Simulation summary

Compound	Case	Theory	Remark	Core-level C 1s binding energy (from the vacuum level of the adsorbate-free surface, calibrated to one measured line) [eV]
non-crystalline SiO2 carrying 4.1 OH per nm² of surface	C atom (in C8H11O2Si; bonded to 3 H and O; one of 2 alike) of the adsorbed product of the step O-H* + SiPh(OMe)3 → O-SiPh(OMe)2* + MeOH, coverage = 0.69/nm2	r2SCAN ΔSCF on r2SCAN+rVV10 geometries	its lab check passed, but had no case like this; one small patch, and a learned potential made the glass; the surface is metastable, as it has a lower form; the product may have lower forms	292.43